Computed values

With rev-vdW-DF2, we obtain for Nb(N(CH$_3$)$_2$)5 on Si-terminated NbSi$_2$(10-12) a longest Nb-N bond length within the adsorbate of 2.08 Å and a longest C-N bond length within the adsorbate of 1.46 Å.